DFT results

Q: What does SCAN give for NbSeF2 (space group P4/mmm, tetragonal) (fixed NbSF2 cell)?
A: The density of states within about 0.2 eV of the Fermi level is 0.516 states/eV per atom and the mean Fermi velocity is 4.752 10⁵ m/s.

Task: estimate the r2SCAN meta-GGA result for IrPtGe2 (space group Pmn21, orthorhombic) (at 6 gigapascals).
Answer: longest distance from Ir to its first shell of neighbours 3.056 Å and change in volume -3.018 %

Q: What does DFT (PBE) give for LiPN2 (space group I-42d, tetragonal)?
A: The mean electron effective mass is 0.46 m_e.

Task: estimate the r2SCAN meta-GGA result for Ca2WTeO8 (space group I-4, tetragonal).
Answer: mean electron effective mass 1.17 m_e